Simulation summary

Task: estimate the HISS result for the (010) surface of Zn2SeTe (Cm) (6.2 Å film).
Answer: calculated smallest direct gap 3.102 eV
When bulk ZnSe0.5Te0.5 (alloy, F-43m) is measured, the band gap is 2.3 eV.

Q: What does HSE06 give for the (1 0 0) facet of tetragonal WMo (#129) (film thickness 4.4 Å)?
A: The calculated band gap E_g is 0.00 eV.

Task: estimate the HSE06 result for rhombohedral Sr2RhGa (#160).
Answer: electronic DOS in a window of about ±0.4 eV centered on the Fermi energy 0.614 states/eV per atom

Task: estimate the PBEsol result for the (0 1 0) facet of orthorhombic Sc6Zn5Si (#65) (film thickness 7.0 Å).
Answer: electronic DOS in a window of about ±0.2 eV centered on the Fermi energy 0.868 states/eV per atom

Q: What does HSE06 give for a germanium dopant on an arsenic site in orthorhombic Sr5Si2As (#69) (1 in every 4 substituted)?
A: The electronic DOS in a window of about ±0.4 eV centered on the Fermi energy is 0.249 states/eV per atom.

Q: What does HSE06 give for orthorhombic Pt3Ag7 (#25) (remark: doubtful: it includes the strain energy of another functional's geometry)?
A: The formation energy from the elements is 0.01 eV/atom.

Task: estimate the HSE06 result for the (0 1 0) facet of monoclinic Na2HgF4 (#12) (film thickness 5.1 Å).
Answer: electron affinity χ 3.39 eV

Task: estimate the GAM result for the neutral zinc vacancy (8-fold site) in tetragonal Rh2PdZn3 (#123) (24-atom cell, μ_i = μ_i(pure element)) (remark: doubtful: it includes the strain energy of another functional's geometry).
Answer: defect formation enthalpy ΔH_f 3.24 eV

Task: estimate the HSE06 result for a (11-20) film of MnCuGa (about 8 Å thick, with Ni for the outermost Cu) (remark: doubtful).
Answer: vacuum work function 4.30 eV

Task: estimate the r2SCAN+SOC result for a sulfur dopant on a selenium site (site 8 of 8) in triclinic Pb5Zn5Se8Te2 (#1) (1 in every 16 substituted) (remark: doubtful: it includes the strain energy of another functional's geometry).
Answer: ΔE_sub -0.03 eV

Q: What does PBEsol give for a tantalum dopant on a strontium site in monoclinic SrYZn2Ga2 (#12) (1 in every 4 substituted)?
A: The ΔE_sub is 2.98 eV.

Task: estimate the r2SCAN result for the neutral magnesium vacancy (site 3 of 3) in monoclinic Mg3CdZn2Se6 (#8) (36-atom supercell).
Answer: mean outward relaxation of the nearest neighbours around the defect -0.094 angstrom and maximum atomic displacement in the host lattice 0.173 angstrom